ordered Ge$_{0.875}$Si$_{0.125}$ [Pm, #6], neutral germanium vacancy (V$_{\mathrm{Ge}}$) (site 12 of 14), 64-atom cell, Ge-rich growth conditions
functional: r2SCAN
remark: doubtful
energy of formation: 2.53 eV

Fe$_6$IrSn intermetallic [C2/m, #12]
functional: PBEsol
average volume per atom: 12.6 A^3/atom